{"formula": "Al₂V₃Ti₃C₄", "sg": "P3̄m1, trigonal", "case": "with the lattice vectors of Ti₃Ta₃Al₂C₄", "xc": "HSE06", "mean density of states in a window of roughly ±0.4 eV centred on E_F [states/eV per atom]": 0.331}